Computed values

- h-ScN, (112̄0)-oriented surface, 5.5 Å film: GGA-PBEsol calculated minimum direct band gap 1.039 eV; vs measured: bulk ScN (rock-salt, Fm-3m): smallest direct gap = 2.1 eV
- Bi₂Te₃ (R3̄m), two-dimensional structure, 1 layer: HSE06@PBE calculated minimum direct band gap 1.812 eV; vs measured: bulk Bi2Te3 (R-3m): smallest direct gap = 0.18 eV
- BiSb₃Se₃Te₃ (Cm), two-dimensional structure, 1 layer: PBE+D3(BJ) calculated minimum direct band gap 0.656 eV
- AgLiCl₂ (R3̄m), (101̄0)-oriented surface, 7.5 Å film: DFT-LDA calculated minimum direct band gap 2.115 eV